Calculated properties

amorphous SiO2 with 4.1 OH/nm², reaction O-H* + Ru(dmpd)2 → O-Ru(dmpd)* + Hdmpd (Ru(dmpd)2 = bis(2,4-dimethylpentadienyl)ruthenium) at a full inhibitor layer of acetic acid (bound by AcOH + OH* → C2H3O2* + H2O; 3.4 per nm²), less one molecule per cell,, 1.45 nm² surface unit cell, gas-phase pressure of 10 Pa; transition-state theory on r2SCAN+rVV10 (remark: not checked against measurements; a lower path may exist; a spectator ligand has slipped on or left its metal; an unconfirmed saddle; one patch of a glass that a learned potential made; the separated products may be too high; the slab has a lower form; with estimated vibrations); log10 of the net rate per site in s⁻¹, ignoring competing reactions (150 °C): -18.2; log10 of the net rate per site in s⁻¹, ignoring competing reactions (250 °C): -15.0; log10 of the net rate per site in s⁻¹, ignoring competing reactions (350 °C): -12.9
gaseous AlCl2(acac), acac: acetylacetonato; PBE0-D3(BJ); dipole moment: 7.28 D; HOMO energy: -7.92 eV; computed HOMO-LUMO gap: 5.43 eV; zero-point energy: 308.6 kJ/mol; standard entropy at 298 K: 447 J/(mol K); harmonic wavenumber of the strongest infrared band: 1593 cm-1
reaction Ru(PhEt)(chd)* → Ru(cyclo[C(CHCH3)CHCHCHCHCH])(chd)* + H* on Ru(0001) precovered with 1.3 PhEt per nm², 1.59 nm² cell, PhEt: ethylbenzene, chd: 1,3-cyclohexadiene; RPBE//rev-vdW-DF2 (remark: the reactant is unbound in this method, so this means little); activation barrier from the adsorbed reactant: 1.06 eV
amorphous gallium zinc oxide with an atomic Ga:Zn ratio of 5:1, Ga atom (neighbours O at 1.84, 1.84 and 1.94 Å; nearest metal Ga at 3.01 Å; 1.75 Å from the defect) with the most spin in its sphere at an O vacancy (charge +1; the missing O was bonded to 3 Ga; nearest metals Ga at 1.8 Å, Ga at 1.9 Å, Ga at 2.9 Å, Zn at 3.7 Å and Ga at 3.7 Å); r2SCAN meta-GGA (remark: not checked against measurements; a learned potential made the glass; this method's Ga and In couplings were 30 to 70% too small in two measured radicals; the isotropic part lacks core polarization; this form is never the stable one in HSE06); isotropic ⁶⁹Ga hyperfine coupling: 3092 MHz; principal ⁶⁹Ga hyperfine value (smallest in size): 3016 MHz; principal ⁶⁹Ga hyperfine value (middle in size): 3017 MHz; principal ⁶⁹Ga hyperfine value (largest in size): 3243 MHz
TiN [Fm-3m], substitutional Si on the N site at the maximum of the generalized stacking fault energy (GSFE) curve for 1/2[1-10] slip on the (110) plane; RPBE on r2SCAN geometries (remark: not checked against measurements); segregation energy (on the site nearest the fault plane, negative if bound): -0.893 eV
clean Mo(110) surface, reaction Hf(NMe2)4 → Hf(NMe2)3* + NMe2* (Hf(NMe2)4 = tetrakis(dimethylamido)hafnium) at a full inhibitor layer of butanal (bound by butanal → C4H7O* + ½ H2; 5.9 per nm²), lateral cell area: 1.54 nm²; rev-vdW-DF2//r2SCAN+rVV10 (remark: not checked against measurements; from a constrained structure, not a true saddle); transition-state energy (relative to the separated reactants): 5.50 eV; activation barrier (from the adsorbed state): 6.02 eV; shift of the transition-state energy by the inhibitor (inhibited less uninhibited surface, each at its best site): 8.24 eV
GaN, (F_N + F_N) complex, charge +2, C1 symmetry, local vibrational mode: the 2nd highest of 2, in a phonon gap; PBEsol at r2SCAN's lattice (remark: its lab check passed, but had no case like this); harmonic wavenumber: 340 cm-1
C15 HfNi2 [Fd-3m], r2SCAN structure; r2SCAN meta-GGA; product ρλ of resistivity and mean free path (constant mean free path): 15.6 ×10⁻¹⁶ Ω m²
Si–Sn pair (neutral atoms, isolated), lowest-energy electronic solution found, vs. two non-interacting atoms; scalar-relativistic MP2 (remark: not checked against measurements); interaction energy (2.2 Å apart): -2.252 eV
Na–Nb pair (neutral atoms, isolated), lowest-energy electronic solution found, vs. two non-interacting atoms; scalar-relativistic Hartree-Fock (remark: not checked against measurements); interaction energy (0.5 Å apart): 929.2 eV; interaction energy (0.6 Å apart): 515.7 eV; interaction energy (0.7 Å apart): 300.0 eV; interaction energy (0.8 Å apart): 187.3 eV; interaction energy (0.9 Å apart): 124.6 eV; interaction energy (1 Å apart): 86.50 eV
the reaction MoO2Cl2* → MoO2Cl* + Cl* on Si-terminated tetragonal MoSi2(112) precovered with 8.1 Cl per nm², 1.24 nm² cell; rev-vdW-DF2 (remark: this method missed its lab check on clean surfaces' barriers; the surface itself rearranges; the layer rearranges into a higher form than its reference, and a lower one may exist; it may split as it lands; the layer has a lower arrangement that the search missed; may include a further rebuilding of the surface; no saddle was found on the path); energy of the proposed path's top above the adsorbed reactant: 0.46 eV
rhombohedral BaTiO3 [R3m], point defect Ar_i, best-case growth conditions for incorporation, μ_Ar = 0 eV with the elemental standard state as zero; r2SCAN with HSE06 band edges (remark: a lower state may be missing; an unsure finite-size correction; not checked against measurements); formation energy with Fermi level at valence band top (charge +4): 2.28 eV
a-WO3 surface (4.1 OH nm⁻²) representing the native oxide of tungsten, MoO2Cl2 adsorbed on a full inhibitor layer of butanethiol (bound by BuSH + OH* → C4H9S* + H2O; 4.1 per nm²), 1.46 nm² surface unit cell, gas-phase pressure of 10 Pa; transition-state theory on optB88-vdW//r2SCAN+rVV10 (remark: not checked against measurements; one patch of a glass that a learned potential made; with estimated vibrations); log10 of the equilibrium fractional coverage by the intact molecule, ignoring reactions (400 °C): -7.4
5-layer stack of GaSe in AbbA BccB CaaC AbbA BccB stacking, stacking notation starts at the bottom, capitals mark anions; optB86b-vdW (remark: not checked against measurements); valence band maximum relative to the vacuum above: -5.386 eV; conduction band minimum relative to the vacuum above: -4.355 eV
gaseous bis(bis(trimethylsilyl)amido)tin (Sn(hmds)2), Sn atom (bonded to 2 N), single molecule in vacuum; HSE06 ΔSCF on r2SCAN+rVV10 geometries (remark: its calibration, in a metal, may not carry over); core-level Sn 3d5/2 binding energy (from the vacuum level, calibrated to one measured line): 491.94 eV
the second transition state in the aqueous cleavage of the Si-C bond of Si(OH)3-CH=CH2 (a cluster model of a low-k film, as made or after a plasma) by F⁻, 3 further explicit waters, etchant at 1 mol/L, associative path; at this point: Si-C breaks and 2 H transfers; B3LYP-D4/C-PCM; Si-C distance (bond to the leaving group): 2.645 Å; magnitude of the imaginary frequency: 526 cm-1
gas-phase dissociative ionization e⁻ + SiCl3(OtBu) → SiCl3⁺ + OtBu + 2 e⁻; ωB97M-V//ωB97X-D3(BJ) (remark: not checked against measurements); thermochemical threshold energy at 0 K: 12.89 eV
CH2CNH adsorbed on Si-terminated TaSi2(10-12); rev-vdW-DF2; C-N bond length within the adsorbate: 1.46 Å; N-H bond length within the adsorbate: 1.03 Å
aqueous [Pt(OH)5(H2O)]⁻ ion, singlet octahedral complex; B3LYP-D4/C-PCM with 12 explicit outer waters; mean bond length from Pt to hydroxide: 2.017 Å; mean bond length from Pt to water: 2.084 Å; mean number of hydrogen bonds donated to the outer waters: 6.3; mean number of hydrogen bonds accepted from the outer waters: 9.7
Al at the Σ11 (113)[1-10] symmetric tilt grain boundary of fcc Cu, 0.85 nm² per solute atom; r2SCAN meta-GGA (remark: only its sign was checked against measurements); Rice-Wang change in the work of separation per solute atom (negative if embrittling) (solute left where the cleavage finds it): 0.02 eV; change in the work of separation per area (solute left where the cleavage finds it): 0.00 J/m²
the reaction Al(Me-amd)(CH3)* → Al(Me-amd)* + CH3* on Al/Ir-terminated IrAl(110), Me-amd: N,N'-dimethylacetamidinate; harmonic transition-state theory on RPBE//rev-vdW-DF2; log10 of the forward rate constant in s⁻¹ (200 °C): 11.5; log10 of the forward rate constant in s⁻¹ (300 °C): 11.9; log10 of the forward rate constant in s⁻¹ (400 °C): 12.1; log10 of the backward rate constant in s⁻¹ (300 °C, per site at unit coverages): 5.7
HfN [Fm-3m], Pt migration by the vacancy mechanism, on N's site, paired with a vacancy of N; r2SCAN meta-GGA (remark: not checked against measurements; activation energies built on it missed their lab check); migration barrier (in all three dimensions): 3.32 eV; top of the highest hop in which the guest moves (above the lowest guest-vacancy pair): 3.32 eV
TiO2 in the rutile structure with 2 N in place of O and 1 vacant O site for every 8 formula units, lowest-energy configuration found, relaxed at zero stress, space group Imm2, ideal rutile axes a ≤ b, single domain, clamped, 0 K; DFT (PBEsol) (remark: the same calculation in r2SCAN+rVV10 missed its lab check; undoped rutile TiO2 comes out much too soft); permittivity between fields of ±1 MV/cm (along c): 101; polarization induced by 1 MV/cm (along c): 8.87 μC/cm²; energy density stored at 1 MV/cm (along c): 4.33 J/cm³
aqueous cleavage of the Si-O bond of Si(OH)2-O in the ring Si(OH)2O(SiH2O)2 (a cluster model of strained SiO2) by HF with H3O⁺, associative route in 1 M pre-associated etchant with 3 extra explicit solvent waters; ωB97M-V/C-PCM//B3LYP-D4 (remark: this method missed its lab check; the change with temperature is unreliable); log10 of the Eyring rate per bond in s⁻¹ (80 °C, 1 mol/L of preassociated etchant): 0.0